Simulation summary

With ωB97X-D3(BJ), we obtain for gaseous RuI2(CO)3⁻ (doublet, anion of: tricarbonyldiiodoruthenium) a Ru-I distance (center to ligand) of 2.699 Å, a shortest Ru-C distance (center to ligand) of 1.875 Å, a longest Ru-C distance (center to ligand) of 1.923 Å, a smallest C-Ru-C angle of 93 degrees, a largest C-Ru-C angle of 97 degrees and a smallest C-Ru-I angle of 85 degrees.

With ωB97X-D3(BJ), we obtain for gaseous RuI2(CO)⁺ (doublet, cation of: carbonyldiiodoruthenium) (remark: a ground state's spin is unsure) a Ru-I distance (center to ligand) of 2.436 Å, a Ru-C distance of 1.836 Å, a C-Ru-I angle of 93 degrees and a I-Ru-I angle of 104 degrees.

With ωB97X-D3(BJ), we obtain for gaseous RuI3⁻ (quintet, anion of: ruthenium triiodide) a Ru-I distance (center to ligand) of 2.617 Å and a I-Ru-I angle of 120 degrees.

With ωB97X-D3(BJ), we obtain for gaseous RuI2(CO) (name: carbonyldiiodoruthenium) a Ru-I distance (center to ligand) of 2.541 Å, a Ru-C distance of 1.811 Å, a C-Ru-I angle of 96 degrees and a I-Ru-I angle of 168 degrees.